* single Pt adatom on 3% biaxially tensile-strained Cu(100): transition-state theory on PBEsol with r²SCAN+rVV10's prefactor (remark: not checked against measurements) rate per path of hopping in the easiest direction (25 °C) 3.7e-07 s⁻¹, rate per path of hopping in the easiest direction (100 °C) 0.0023 s⁻¹, rate per path of hopping in the easiest direction (250 °C) 47 s⁻¹, rate per path of hopping in the easiest direction (400 °C) 12000 s⁻¹